[an optimally tuned hybrid (PBE-based, with a spin-orbit correction)] Na2Pb2O3 (space group I213): calculated excess of the least direct gap over the band gap, by the optimally tuned hybrid = 0.02 eV
[an optimally tuned hybrid (PBE-based)] Na2B2O5H2 (space group No. 13): calculated excess of the least direct gap over the band gap, by the optimally tuned hybrid = 0.00 eV, tuned share of exact exchange at short range = 37.6 %, spread of the Wannier function that it's tuned on = 0.93 Å²
[an optimally tuned hybrid (PBE-based, with a spin-orbit correction)] CdSiP2 (space group I-42d): calculated excess of the least direct gap over the band gap, by the optimally tuned hybrid = 0.00 eV
[an optimally tuned hybrid (PBE-based, with a spin-orbit correction)] ZnMg3O4 (space group No. 139): calculated excess of the least direct gap over the band gap, by the optimally tuned hybrid = 1.03 eV
[an optimally tuned hybrid (PBE-based, with a spin-orbit correction)] zinc-blende GaN (space group F-43m): calculated excess of the least direct gap over the band gap, by the optimally tuned hybrid = 0.00 eV
[an optimally tuned hybrid (PBE-based, with a spin-orbit correction)] tetragonal BiOBr (space group P4/nmm): calculated excess of the least direct gap over the band gap, by the optimally tuned hybrid = 0.24 eV
[an optimally tuned hybrid (PBE-based, with a spin-orbit correction)] Sr3SnS4 (space group R3m): calculated excess of the least direct gap over the band gap, by the optimally tuned hybrid = 0.00 eV
[an optimally tuned hybrid (PBE-based, with a spin-orbit correction)] ReZrNaH6 (space group No. 216): calculated excess of the least direct gap over the band gap, by the optimally tuned hybrid = 0.29 eV
[an optimally tuned hybrid (PBE-based, with a spin-orbit correction)] PbBaCl4 (space group No. 141): calculated excess of the least direct gap over the band gap, by the optimally tuned hybrid = 0.23 eV
[an optimally tuned hybrid (PBE-based, with a spin-orbit correction)] La4O4Se3 (space group No. 38): calculated excess of the least direct gap over the band gap, by the optimally tuned hybrid = 0.01 eV
[an optimally tuned hybrid (PBE-based, with a spin-orbit correction)] InOI (space group Pmmn): calculated excess of the least direct gap over the band gap, by the optimally tuned hybrid = 0.14 eV
[an optimally tuned hybrid (PBE-based, with a spin-orbit correction)] AsTeI (space group No. 156): calculated excess of the least direct gap over the band gap, by the optimally tuned hybrid = 0.08 eV
[an optimally tuned hybrid (PBE-based, with a spin-orbit correction)] Nb2CaO6 (space group No. 147): calculated excess of the least direct gap over the band gap, by the optimally tuned hybrid = 0.00 eV
[an optimally tuned hybrid (PBE-based)] rock-salt MgO: calculated excess of the least direct gap over the band gap, by the optimally tuned hybrid = 0.00 eV, tuned share of exact exchange at short range = 34.4 %, spread of the Wannier function that it's tuned on = 0.88 Å²
[an optimally tuned hybrid (PBE-based, with a spin-orbit correction)] ZnBeK2As2 (space group No. 59): calculated excess of the least direct gap over the band gap, by the optimally tuned hybrid = 0.00 eV
[an optimally tuned hybrid (PBE-based, with a spin-orbit correction)] BiCaO2Br (space group No. 63): calculated excess of the least direct gap over the band gap, by the optimally tuned hybrid = 0.22 eV